{"formula": "Cr3CoS4Br4", "case": "2D form", "xc": "DFT (r2SCAN)", "net magnetic moment [μB per atom]": 0.8}